We ran PBEsol on a RuPtNi₂Al₄(110) slab (P4mm) (4.2 Å film) and found that its E_vac − E_F is 4.9 eV. When In₂Al₂P₃Sb (Cm) is calculated with r2SCAN, the mean atomic volume is 25 Å3/atom. We ran rev-vdW-DF2 on substitutional Ag on the Cu site (7-fold site) in SrCu₃Ge₂ (P6₃/mmc) (1 in 18) and found that its electronic density of states near the Fermi level (within about 0.4 eV) is 0.383 states/eV per atom. When Mg₄Zr₄Pd₇Pt (Cm) is calculated with HSE06, the mean atomic volume is 18 Å3/atom. We ran r2SCAN on the (110) surface of Sc5Rh4Sn (P4/mmm) (6.7 Å film) and found that its E_vac − E_F is 4.0 eV. We ran r2SCAN-L on CaLaCo₄Ge₄ (P4/mmm) (remark: doubtful: it includes the strain energy of another functional's geometry) and found that its formation energy per atom is -0.5 eV atom⁻¹. When Pb₂Sn₂HgS₅ (Cm) is calculated with PET-OMAD-S (machine-learned potential), the formation energy per atom is -0.4 eV atom⁻¹. We ran PBEsol on a LiMgH₃(112̄0) slab (R3̄) (5.0 Å film) and found that its EA is 2.2 eV. When the (001) surface of Pd2SnP (Pnma) (13.6 Å film) is calculated with PBEsol, the E_vac − E_F is 4.7 eV. When a RhCu₄Zn₅(110) slab (P4/mmm) (4.2 Å film) is calculated with rev-vdW-DF2 (remark: doubtful), the electronic density of states near the Fermi level (within about 0.2 eV) is 0.442 states/eV per atom. We ran PBEsol+D3 on ZnCdSn₂As₃Sb (P1) (remark: doubtful: it includes the strain energy of another functional's geometry) and found that its excess enthalpy over a mechanical mixture of C2 Cd₂Sn₂As₃Sb and C2 Zn₂Sn₂As₃Sb is 2.986 meV per atom. When substitutional Ga on the Zn site in BeZnTe₂ (P3m1) (1 in 9) is calculated with TASK, the calculated widest band gap in the vicinity of the Fermi level is 1.733 eV and the calculated gap between the highest occupied and lowest unoccupied levels is 0.000 eV. When a neutral Ta-on-Ir antisite (site 1 of 2) in TaWIr6 (P4/mmm) (32-atom cell) is calculated with HISS, the electronic density of states near the Fermi level (within about 0.4 eV) is 0.297 states/eV per atom. When scheelite erbium vanadate is calculated with HSE06, the net magnetic moment μ is 0.5 μB/atom. When a neutral Mg interstitial in Mg2Au3Ag4 (C2/m) (36-atom cell) is calculated with HSE06, the electronic density of states near the Fermi level (within about 0.4 eV) is 0.229 states/eV per atom. When a fluorite calcium difluoride(311) slab (6.5 Å film) is calculated with r2SCAN+D4, the EA is 1.4 eV.